Compound & System & Functional & Remark & Integrated IR absorption intensity per cell, summed over both in-plane polarisations [km/mol] \\
\hline
(101)-oriented alpha-cristobalite SiO2 with 4.9 Q3 Si-OH surface sites per nm² & band of the bend of CH bonded to two C and Hf (the 2nd highest in wavenumber of 6 such; 2 modes per cell) at the reacting site after the step O-H* + HfCp2Me2 → O-Hf(C5H5)2Me* + CH4, 1.6 nm² surface cell & DFT (PBEsol) & not checked against measurements; the product may have lower forms; rough, from few k-points & 1.0 \\